Calculated properties

Calculations on a (100)-oriented α-niobium dioxide surface [#88] (O-terminated, with O and Nb beneath, from the bulk band edges) with DFT (r2SCAN) yield an ionization potential of 4.48 eV.

With DFT (r2SCAN), we obtain for the (100) face of monoclinic barium tin oxide (BaSnO2) [#14] (O-terminated, with Sn and O beneath) a filled surface states above valence top of 0.11 eV and a tensile surface stress averaged over directions of -0.3 N/m.

With DFT (r2SCAN), we obtain for the point defect Vac_Ti⁰ in tetragonal intermetallic Ti2Ir9Zn [#123] (Ti-rich) a unrelaxed formation energy of 5.83 eV and a change of net moment of 0.0 μB.

Calculations on a (110)-oriented tetragonal intermetallic Ta8Fe surface [#139] (terminated by 3 Ta, with 3 Ta beneath) with DFT (r2SCAN) yield a work function of 4.96 eV.

Calculations on a dilute Mn solute in ErCd3 [Cmcm] with DFT (r2SCAN) (remark: it replaces Cd; 4f moments left out) yield a heat of solution at saturation of 0.49 eV, a change of volume of -3.6 Å³ per solute atom and a solute moment of 4.3 μB.

With r2SCAN+rVV10, we obtain for the (101) face of triclinic cupric thiocyanate (Cu(SCN)2) [#2] (Cu(SCN)2-terminated, with Cu(SCN)2 beneath, from the bulk band edges) an ionization potential of 6.40 eV.

Calculations on the (110) face of monoclinic neodymium phosphide (NdP5) [#11] (terminated by half a layer of P, with P and P beneath and, on the other side, terminated by half a layer of P, with NdP beneath) with DFT (r2SCAN) yield a mean surface energy of 0.80 J/m² and a mean tensile surface stress averaged over directions of -0.1 N/m.

Calculations on a (110)-oriented tetragonal Al2SeS2 surface [#109] (Al-terminated, with half a layer of S and Se beneath) with r2SCAN+rVV10 yield an outer atoms move out from slab middle (Al) of -0.63 Å.

Calculations on cubic niobium vanadium oxide (NbV2O7) [#205] with DFT (r2SCAN) yield a magnetisation of 0.059 T and a spin polarisation at Fermi level of 60 %.

Calculations on a chemically disordered alloy of YFe0.25Ti0.75O3 [#62] with r2SCAN+U yield a volume of 11.6 Å³ per atom.

With DFT (r2SCAN), we obtain for the (11-23) surface of Ca3BiO6 [R-3] (ending in Bi over O) a work function of 5.10 eV.

With hybrid DFT (HSE06), we obtain for the (010) surface of InGaN2 [Pmc21] (ending in InN over Ga, from the bulk band edges) an ionization potential of 5.63 eV.

With DD-RSH-CAM, we obtain for the point defect N_O in monoclinic calcium platinum tin oxide (Ca2PtSnO6) [#14] (site 4e at 0.14 0.2 0.45) a transition level above valence band (0/-1) of 2.64 eV and a transition level below conduction band (0/-1) of 1.07 eV.

Calculations on C migration by the interstitial mechanism in Ga2O3 [C2/m] (β-phase, charge 0) with DFT (r2SCAN) yield a migration barrier (along [0 1 0]) of 1.81 eV, a upper bound on the migration barrier (within the (2 0 -1) plane) of 2.32 eV and a upper bound on the migration barrier (in all three dimensions) of 2.46 eV.

When BeTe (F-43m) is measured, the smallest direct gap is 4.1 eV (zinc blende, 300 K, optical reflection) and the band gap is 2.8 eV (zinc blende, 300 K, indirect, optical reflection). With DFT (r2SCAN), we obtain for zinc-blende beryllium telluride a computed least direct gap of 4.04 eV and a computed band gap with spin-orbit coupling of 2.09 eV.

With DFT (r2SCAN), we obtain for the (101) surface of CrP [Pnma] (ending in P over CrP) a work function of 5.22 eV.

With r2SCAN with HSE06 band edges, we obtain for Mg on Sm's site in Sm(SeO3)Cl [Pnma] (remark: further charges may be stable) a zero phonon line (electron capture at charge 0) of 4.56 eV, a relaxation energy (electron capture at charge 0) of 1.52 eV, a mean phonon energy (electron capture at charge 0) of 30 meV, a lower bound on the Huang Rhys factor (electron capture at charge 0) of 51.1, a classical barrier to nonradiative capture (electron capture at charge 0) of 1.51 eV and an emission peak if radiative (electron capture at charge 0) of 3.04 eV.

Calculations on the point defect Se_Sb in monoclinic SbAs3Se6 [#11] with hybrid DFT (HSE06) yield a transition level above valence band (+1/-1) of 0.20 eV and a transition level below conduction band (+1/-1) of 0.74 eV.

With r2SCAN with HSE06 band edges, we obtain for the point defect Li_In in rhombohedral indium gallium zinc oxide (ZnInGaO4) [#160] a unpaired electrons (charge +1) of 1, a unpaired electrons (charge 0) of 0.00, a unpaired electrons (charge -1) of 1 and a unpaired electrons (charge -2) of 0.00.

With r2SCAN with HSE06 band edges, we obtain for the point defect Sm_K in monoclinic K3VO3S [#11] (site 2e at 0.72 0.25 0.22, in the growth that favours it most) (remark: further charges may be stable) a formation energy with Fermi level in mid gap of 0.64 eV.

Calculations on the (10-14) face of rhombohedral barium tantalum vanadium oxide (BaTa2V2O11) [#166] (terminated by half a layer of Ta2O6, with V beneath) with DFT (r2SCAN) yield an outer atoms move out from slab middle (Ta) of -0.10 Å.

With r2SCAN+rVV10 with HSE06 band edges, we obtain for the point defect Vac_Te in tetragonal cadmium zinc telluride (CdZnTe2) [#122] (in the growth that favours it most) a formation energy with Fermi level at valence band top (charge +2) of 0.46 eV, a formation energy with Fermi level at valence band top (charge +1) of 1.54 eV, a formation energy with Fermi level at valence band top (charge 0) of 1.79 eV, a formation energy with Fermi level at valence band top (charge -1) of 3.60 eV, a formation energy with Fermi level at valence band top (charge -2) of 5.01 eV and a formation energy with Fermi level at valence band top (charge -3) of 7.60 eV.

With r2SCAN+rVV10, we obtain for the point defect Vac_S⁰ in hexagonal gallium(II) sulfide (S-rich) a defect formation energy of 3.22 eV.

With hybrid DFT (HSE06), we obtain for a (110)-oriented monoclinic NbS2Cl2 surface [#12] (Cl-terminated, with S beneath, from the bulk band edges) an electron affinity of 4.26 eV.